With r2SCAN+SOC, we obtain for Ti3NbGa2N2 (space group P3m1) a volume of 13 Å³ per atom. With LDA, we obtain for ordered AlP0.75As0.25 (space group P-4m2) (-1.6% uniaxial strain along [100]) a computed smallest direct gap of 1.306 eV.